DFT results

| Compound | Symmetry | Case | Functional | Remark | Result |
|---|---|---|---|---|---|
| PbSnTe2 | P4/mmm | Bi substituting for Te (next to 2 Pb and 4 Sn), 1 in 16 | DFT (r2SCAN) | doubtful: it includes the strain energy of another functional's geometry | ΔE_sub 1.31 eV |
| Ge7C | P-3m1, trigonal | - | WC | - | DOS within ~0.4 eV of E_F 0.120 states/eV per atom |
| Hf2ZrSe4STe | - | freestanding sheet | DFT (LDA) | - | E_vac − E_CBM 5.23 eV |
| 3R-MoTe2 | - | substitutional Fe impurity at the Mo site, 8.33% Fe | hybrid DFT (HSE06) | - | total spin magnetic moment of the cell 2 μ_B; maximum local spin moment 2.835 μ_B |